Hf6In2S (space group Fm-3m, cubic), (111) surface, 10.5 Å thick | HSE06 | work function: 4.09 eV
AgSnCrSe3 (space group Cmcm, orthorhombic), (010) surface, 14.4 Å thick | PBEsol | work function: 4.52 eV
MnCo2Ga8 (space group Cmmm, orthorhombic), (110) surface, 19.2 Å thick | PBEsol | work function: 4.49 eV
Fe4ZnGa (space group C2/m, monoclinic), (100) surface, 7.0 Å thick | PBEsol (remark: doubtful: the cells may differ in a second way, such as a distortion that only some of them made, so their differences needn't come from the stated change) | work function: 4.72 eV
TiTaNb (space group I4mm), (100) surface, 6.5 Å film | r2SCAN (remark: doubtful: the cells may differ in a second way, such as a distortion that only some of them made, so their differences needn't come from the stated change) | work function: 3.69 eV
ScGeTe3, Te-site I (I_{Te}) (next to 3 Ge and 3 Sc) in a sheet, 1 out of 12 | PBEsol | work function: 5.33 eV
Ba2PdGe (space group R3m, rhombohedral), (11-20) surface, 4.5 Å thick | r2SCAN | work function: 2.65 eV
MgY2Au, film with its surfaces parallel to the (110) planes, thickness ≈ 8 Å, Hg substituted for the outermost Au | PBEsol | work function: 3.84 eV
Ta5Pt (space group C2/m), (110) surface, 9.5 Å film | BEEF-vdW | work function: 3.90 eV
SrAuP (space group P-6m2, hexagonal), (11-20) surface, 10.6 Å thick | MS1 | work function: 3.36 eV
Ir5Pt (space group Cmmm, orthorhombic), (010) surface, 5.8 Å thick | r2SCAN | work function: 5.58 eV
Pd8CuIn2 (space group C2/m), (100) surface, 20.0 Å film | PBEsol | work function: 4.43 eV